First-principles data

According to PBEsol ΔSCF on HSE06 geometries, an O atom (bonded to 4 Al at 1.89 to 2.01 Å; 4.7 Å into the amorphous Al2SiO5 from the interface at the N face (000-1) of GaN) in a stack of Al2SiO5/GaN(0001) stack (remark: atoms' shifts narrowly missed their lab check; one small model of the interface) has a core-level O 1s binding-energy shift (relative to the mean line inside the amorphous Al2SiO5) of 1.34 eV, an initial-state part of the O 1s shift (relative to the mean line inside the amorphous Al2SiO5) of 1.63 eV and a final-state (screening) part of the O 1s shift (relative to the mean line inside the amorphous Al2SiO5) of -0.29 eV.
At the r²SCAN ΔSCF on HSE06 geometries level, the mean line of the regular O atoms inside the amorphous SiO2 on the channel's lower face in a stack of HfO2/SiO2 on Si(001) (remark: one small model of the interface; includes this model's interface dipole) shows a core-level O 1s binding-energy shift (relative to the mean line inside the amorphous SiO2 on the channel's upper face) of 0.05 eV.
According to r²SCAN ΔSCF on HSE06 geometries, an O atom (bonded to 2 Si at 1.64 to 1.67 Å with an angle of 120°; 1.5 Å from the defect's centre; 0.2 Å into the Si from the interface) at a Si vacancy (charge -1; spin moment 1 μB; 1.0 Å into the Si from the interface) in a stack of SiO2/Si(110) (remark: atoms' shifts narrowly missed their lab check; one small model of the interface; the mean of any spin-split line; includes this model's interface dipole) has a core-level O 1s binding-energy shift (relative to the mean line inside the amorphous SiO2 without the defect) of -1.43 eV.
According to r²SCAN ΔSCF on r²SCAN+rVV10 geometries, an O atom (in O2Ru; bonded to Ru) of reacted RuO4 (split into O2Ru (on Ru) and 2 × O (on Ru)) on pristine Ru(0001) (adsorption density 0.99 nm⁻²) (remark: not checked against measurements; other products may be lower) has a core-level O 1s binding-energy shift (relative to O bonded to Ru in gaseous RuO4, after adding the adsorbate-free surface's work function) of -5.00 eV, an initial-state part of the O 1s shift (relative to O bonded to Ru in gaseous RuO4, after adding the adsorbate-free surface's work function) of -1.44 eV and a final-state (screening) part of the O 1s shift (relative to O bonded to Ru in gaseous RuO4, after adding the adsorbate-free surface's work function) of -3.56 eV.
At the r²SCAN ΔSCF on r²SCAN+rVV10 geometries level, an O atom (in CH3O2; bonded to H and C) of reacted HCOOH (turned into CH3O2 (with H from the slab, on Si)) on Si(100)-(2×1):H with H–Si–Si–H dimers (adsorption density 0.85 nm⁻²) (remark: not checked against measurements; other products may be lower) shows a core-level O 1s binding-energy shift (relative to O bonded to H and C in gaseous HCOOH) of -3.13 eV, an initial-state part of the O 1s shift (relative to O bonded to H and C in gaseous HCOOH) of -1.02 eV and a final-state (screening) part of the O 1s shift (relative to O bonded to H and C in gaseous HCOOH) of -2.11 eV.
According to LAK ΔSCF on r²SCAN geometries, an O atom (neighbours Ga at 1.80 Å (which has 4 O), Zn at 1.92 Å (4 O), In at 2.16 Å (5 O); 3.18 Å from the defect) at an O vacancy holding one H (charge +1; as H on metal; the missing O was bonded to 2 In, 1 Ga and 1 Zn; nearest metals Ga at 1.8 Å, Zn at 2.0 Å, In at 2.5 Å, In at 3.1 Å and In at 3.7 Å) in low-density a-InGaZnO4 (ρ = 5.24 g/cm³) (remark: not checked against measurements; a learned potential made the glass; without the cell's charged background, about 0.2 eV higher per unit of positive charge) has a core-level O 1s binding-energy shift (relative to its element's mean in the defect-free film) of -0.92 eV.
At the HSE06 ΔSCF on r²SCAN geometries level, an O atom (neighbours Zn at 1.94 Å (which has 4 O), Zn at 2.02 Å (5 O), Zn at 2.03 Å (4 O), Zn at 2.07 Å (4 O)) in amorphous In-Zn oxide (In:Zn = 1:3) (defect-free, quenched sample 2) (remark: not checked against measurements; a learned potential made the glass) shows a core-level O 1s binding-energy shift (relative to its element's mean in the defect-free film) of 0.37 eV.
At the r²SCAN ΔSCF level, an O atom (neighbours Ga at 1.82 Å (which has 4 O), Zn at 1.94 Å (4 O), Ga at 1.97 Å (4 O); 2.6 Å from the defect) at interstitial H (charge -1; as H on metal; nearest metals Ga at 1.6 Å, Zn at 1.8 Å, Ga at 3.0 Å, Ga at 3.3 Å and Zn at 3.4 Å) in amorphous multicomponent oxide with In, Ga and Zn cations in a mole ratio of 1:3:2 (remark: not checked against measurements; a learned potential made the glass; usually not the lowest form at this charge; without the cell's charged background, about 0.2 eV higher per unit of positive charge) shows a core-level O 1s binding-energy shift (relative to its element's mean in the defect-free film) of -0.17 eV.